Calculated properties

1. Be6CdO8Zn [Imm2]: GGA-PBEsol effective mass of electrons 0.45 m_e
2. CdMgO8Zn6 [Cm]: DFT-LDA effective mass of electrons 0.17 m_e
3. Li4Zn4AsP3 [P-43m]: RPBE effective mass of electrons 0.14 m_e
4. YGaInN3 [Cm]: DFT-LDA effective mass of electrons 0.34 m_e
5. S6TiZr, 2D sheet: r²SCAN effective mass of electrons 0.68 m_e
6. Hf3S2Se6Zr, 2D sheet: r²SCAN (remark: doubtful) effective mass of electrons 0.37 m_e
7. NbO8ScTaY [P2]: GGA-PBE (remark: doubtful) effective mass of electrons 2.59 m_e
8. AlCu2InO4 [P-3m1]: DFT-LDA effective mass of electrons 0.52 m_e
9. Bi2GeTe4 [R3m]: r2SCAN+rVV10 (remark: doubtful) effective mass of electrons 0.15 m_e
10. Lu2NbO16Si4Ta [P-4m2]: DFT-LDA effective mass of electrons 1.88 m_e
11. Al4GaP5 [Imm2]: PBEsol+D3(BJ) (remark: doubtful) effective mass of electrons 0.32 m_e
12. WMoO6 [Pm]: rev-vdW-DF2 (remark: doubtful) effective mass of electrons 0.74 m_e
13. BiI6Sb [R3], 2D sheet, 1 layer thick: PBE+D3 effective mass of electrons 0.37 m_e
14. C3Si2Sn [Imm2]: rSCAN effective mass of electrons 0.29 m_e
15. As8Ge3K4Na4Si [C2]: GGA-PBE (remark: doubtful) effective mass of electrons 0.15 m_e
16. Al4As5Ga [Cm]: GGA-PBE (remark: doubtful) effective mass of electrons 0.33 m_e
17. Zn4CdS3Se2 [Cm]: revPBE+D3(BJ) effective mass of electrons 0.13 m_e
18. GeO8SiSn2 [Immm]: GGA-PBEsol effective mass of electrons 0.23 m_e
19. In3SSe2 [Cm]: r2SCAN+D3(BJ) effective mass of electrons 0.14 m_e
20. AsP3Nb4O16 [P1]: DFT-LDA (remark: doubtful) effective mass of electrons 0.94 m_e
21. 2H-MoTe2: r2SCAN+rVV10 effective mass of electrons 0.51 m_e
22. Hf2O12SnSr4Zr [P2/m]: GGA-PBEsol effective mass of electrons 0.52 m_e
23. BiGaIn2O6 [R3]: PBE+D3(BJ) effective mass of electrons 0.59 m_e
24. BiSbSe2Te [C2/m], sheet, 1 layer: PBE+D3(BJ) effective mass of electrons 0.10 m_e
25. GaHgInSe4 [C2]: GGA-PBEsol effective mass of electrons 0.08 m_e
26. Janus SSeSn [P3m1]: DFT-LDA effective mass of electrons 0.34 m_e
27. Ge2SeSnTe2 [P3m1]: GGA-PBE effective mass of electrons 0.17 m_e
28. 2H-CdI2 [P-3m1]: PBEsol+D3(BJ) effective mass of electrons 0.38 m_e
29. CrMoO6 [Pmc21]: GGA-PBEsol (remark: doubtful) effective mass of electrons 1.45 m_e
30. Hf2Se3S [Cm]: PBE+D3(BJ) (remark: doubtful) effective mass of electrons 0.44 m_e
31. La2O4Zn [I4/mmm]: PBE+D3+U effective mass of electrons 0.58 m_e
32. Ge3S2Se2Sn [Pm]: DFT-LDA effective mass of electrons 0.31 m_e